DFT-r2SCAN run on amorphous InGaZnO4 of low density (4.75 g/cm³), O atom (bonded to 1 In, 1 Ga and 1 Zn; 2.38 Å from the defect) at an O vacancy holding one H (charge +1; as H on metal; the missing O was bonded to 1 In, 1 Ga and 2 Zn; nearest metals Zn at 1.7 Å, Zn at 1.9 Å, Ga at 2.2 Å, In at 2.5 Å and Zn at 3.1 Å) (remark: such values missed their lab check; a learned potential made the glass) finished: ¹⁷O quadrupole coupling constant (C_Q) = 4.38 MHz, quadrupole asymmetry parameter η = 0.24
HSE06 on r2SCAN geometries run on a-In–Ga–Zn–O with cation ratio In:Ga:Zn = 2:1:1, O atom (bonded to 3 In and 1 Ga; 2.92 Å from the defect) at an O vacancy holding one H (charge -1; as H on metal; the missing O was bonded to 2 In and 1 Ga; nearest metals Ga at 1.5 Å, In at 1.7 Å, In at 2.3 Å, Ga at 3.8 Å and In at 3.9 Å) (remark: such values missed their lab check; a learned potential made the glass; metals trap two of the electrons, and in HSE06 such forms are almost never as stable as charge +1) finished: ¹⁷O quadrupole coupling constant (C_Q) = 1.55 MHz
r2SCAN with semicore states run on amorphous indium-zinc oxide (1:2 In:Zn), O atom (bonded to 2 In and 1 Zn at 1.94 to 2.10 Å), defect-free, quenched sample 2 (remark: such values missed their lab check; a learned potential made the glass) finished: ¹⁷O quadrupole coupling constant (C_Q) = -3.78 MHz
HSE06 on r2SCAN geometries run on a-In–Ga–Zn–O with cation ratio In:Ga:Zn = 2:3:1, O atom (bonded to 3 Ga at 1.90 to 1.91 Å), defect-free, quenched sample 1 (remark: such values missed their lab check; a learned potential made the glass) finished: ¹⁷O quadrupole coupling constant (C_Q) = 6.44 MHz
LAK on r2SCAN geometries run on a-In–Ga–Zn–O with cation ratio In:Ga:Zn = 5:1:3, O atom (bonded to 2 In and 1 Ga at 1.88 to 2.21 Å), defect-free, quenched sample 2 (remark: such values missed their lab check; a learned potential made the glass) finished: ¹⁷O quadrupole coupling constant (C_Q) = 3.86 MHz
HSE06 on r2SCAN geometries run on a-In–Ga–Zn–O with cation ratio In:Ga:Zn = 1:3:2, O atom (bonded to 1 In and 2 Ga at 1.84 to 2.35 Å), defect-free, quenched sample 7 (remark: such values missed their lab check; a learned potential made the glass) finished: ¹⁷O quadrupole coupling constant (C_Q) = 6.10 MHz
DFT-r2SCAN run on a-In–Ga–Zn–O with cation ratio In:Ga:Zn = 2:2:1, O atom (bonded to 3 In; 2.36 Å from the defect) at interstitial H (charge -1; as a hydroxyl; nearest metals In at 2.6 Å, In at 2.6 Å, In at 2.8 Å, Zn at 3.1 Å and In at 3.2 Å) (remark: such values missed their lab check; a learned potential made the glass; metals trap two of the electrons, and in HSE06 such forms are almost never as stable as charge +1; includes a lasting rearrangement of the glass) finished: ¹⁷O quadrupole coupling constant (C_Q) = 4.67 MHz, quadrupole asymmetry parameter η = 0.23
HSE06 on r2SCAN geometries run on amorphous indium-zinc oxide (5:1 In:Zn), O atom (bonded to 4 In at 2.14 to 2.28 Å), defect-free, quenched sample 2 (remark: such values missed their lab check; a learned potential made the glass) finished: ¹⁷O quadrupole coupling constant (C_Q) = -2.91 MHz
LAK on r2SCAN geometries run on a-In–Ga–Zn–O with cation ratio In:Ga:Zn = 4:1:1, O atom (bonded to 2 In and 1 Ga; 2.80 Å from the defect) at an O vacancy (charge +2; the missing O was bonded to 4 In; nearest metals In at 2.3 Å, In at 2.3 Å, In at 2.5 Å, In at 2.6 Å and Ga at 3.7 Å) (remark: such values missed their lab check; a learned potential made the glass) finished: ¹⁷O quadrupole coupling constant (C_Q) = 4.43 MHz
HSE06 on r2SCAN geometries run on a-In–Ga–Zn–O with cation ratio In:Ga:Zn = 10:1:1, O atom (bonded to 4 In; 2.93 Å from the defect) at an O vacancy holding one H (charge +1; as H on metal; the missing O was bonded to 3 In; nearest metals In at 1.9 Å, In at 2.2 Å, In at 2.8 Å, In at 3.3 Å and In at 3.6 Å) (remark: such values missed their lab check; a learned potential made the glass) finished: ¹⁷O quadrupole coupling constant (C_Q) = 3.49 MHz
LAK on r2SCAN geometries run on amorphous In-Ga oxide (In:Ga = 1:1), O atom (bonded to 2 Ga at 1.80 to 1.83 Å), defect-free, quenched sample 4 (remark: such values missed their lab check; a learned potential made the glass) finished: ¹⁷O quadrupole coupling constant (C_Q) = -5.04 MHz
LAK on r2SCAN geometries run on a-In–Ga–Zn–O with cation ratio In:Ga:Zn = 4:2:3, O atom (neighbours Zn at 1.94 Å (which has 5 O), In at 2.08 Å (6 O), In at 2.13 Å (4 O); 2.72 Å from the defect) at an O vacancy holding one H (charge -1; as H on metal; the missing O was bonded to 2 In and 2 Zn; nearest metals In at 2.1 Å, Zn at 2.2 Å, Zn at 2.3 Å, In at 2.4 Å and In at 2.8 Å) (remark: such values missed their lab check; a learned potential made the glass; it may ionize in a larger cell; metals trap two of the electrons, and in HSE06 such forms are almost never as stable as charge +1) finished: ¹⁷O quadrupole coupling constant (C_Q) = 4.08 MHz, quadrupole asymmetry parameter η = 0.72
DFT-r2SCAN run on amorphous gallium-zinc oxide (1:1 Ga:Zn), O atom (bonded to 1 Ga and 2 Zn at 1.80 to 1.95 Å), defect-free, quenched sample 2 (remark: such values missed their lab check; a learned potential made the glass) finished: ¹⁷O quadrupole coupling constant (C_Q) = 4.29 MHz, quadrupole asymmetry parameter η = 0.48
DFT-r2SCAN run on amorphous gallium-zinc oxide (1:5 Ga:Zn), O atom (bonded to 1 Ga and 3 Zn; 2.86 Å from the defect) at interstitial H (charge +1; as a hydroxyl; nearest metals Zn at 2.4 Å, Zn at 2.6 Å, Zn at 2.6 Å, Zn at 3.0 Å and Ga at 3.0 Å) (remark: such values missed their lab check; a learned potential made the glass) finished: ¹⁷O quadrupole coupling constant (C_Q) = -3.78 MHz, quadrupole asymmetry parameter η = 0.50
DFT-r2SCAN run on amorphous Ga-Zn oxide (Ga:Zn = 2:1), O atom (bonded to 2 Ga and 1 Zn; 2.83 Å from the defect) at an O vacancy holding one H (charge -1; as H on metal; the missing O was bonded to 2 Ga and 1 Zn; nearest metals Ga at 1.4 Å, Zn at 1.5 Å, Ga at 2.1 Å, Zn at 3.1 Å and Ga at 3.3 Å) (remark: such values missed their lab check; a learned potential made the glass; metals trap two of the electrons, and in HSE06 such forms are almost never as stable as charge +1) finished: ¹⁷O quadrupole coupling constant (C_Q) = 4.97 MHz, quadrupole asymmetry parameter η = 0.47
HSE06 on r2SCAN geometries run on amorphous In2O3, O atom (neighbours In at 2.08 Å (which has 5 O), In at 2.09 Å (6 O), In at 2.21 Å (5 O); 3.62 Å from the defect) at an O vacancy holding one H (charge +1; as H on metal; the missing O was bonded to 3 In; nearest metals In at 2.1 Å, In at 2.3 Å, In at 3.1 Å, In at 3.7 Å and In at 3.9 Å) (remark: such values missed their lab check; a learned potential made the glass; includes a lasting rearrangement of the glass) finished: ¹⁷O quadrupole coupling constant (C_Q) = 4.86 MHz, quadrupole asymmetry parameter η = 0.34